Simulation summary

## WMo2Te6 (P3m1), mobile holes (h⁺)
r²SCAN + SOC results
remark: The undoped crystal's own electrons and holes change the coefficient by 10 μV/K or more up to 10¹⁸ per cm³ at 600 K and up to 10¹⁹ at 900 K, and the second set's often at heavier doping and lower temperature too. Those values hang on the gap, and on giving electrons and holes the same relaxation time. r2SCAN usually makes a gap too narrow. HSE06 gives these bands a gap of 0.87 eV
Seebeck coefficient at 600 K (doping 1e+18 per cm³): 457 μV/K
Seebeck coefficient at 600 K (doping 1e+19 per cm³): 281 μV/K
Seebeck coefficient at 600 K (doping 1e+20 per cm³): 114 μV/K
Seebeck coefficient at 600 K (doping 1e+21 per cm³): 93 μV/K

## LaZrSbO6 (P-31c)
r²SCAN results
electronic permittivity: 3.88
ionic permittivity: 14.3
refractive index: 1.97
birefringence: 0.136
reflectance below the gap: 0.107
electronic polarisability: 15.3 Å³ per formula unit